When aqueous-phase [Pb(NO3)2(H2O)2] (square pyramidal, singlet, ligand bound by 3 O; ligand, in any protonation state: nitrate) is calculated with B3LYP-D4/C-PCM with 12 explicit outer waters, the mean bond length from Pb to the ligand's O is 2.734 Å, the mean bond length from Pb to water is 2.511 Å, the number of hydrogen bonds donated to the outer waters is 4 and the number of hydrogen bonds accepted from the outer waters is 6. When [Pb(NO3)(H2O)4]⁺ in aqueous solution (roughly square pyramidal, singlet, ligand bound by 1 O; ligand, in any protonation state: nitrate) is calculated with B3LYP-D4/C-PCM with 12 explicit outer waters, the mean bond length from Pb to the ligand's O is 2.471 Å, the mean bond length from Pb to water is 2.613 Å, the number of hydrogen bonds donated to the outer waters is 7 and the number of hydrogen bonds accepted from the outer waters is 5.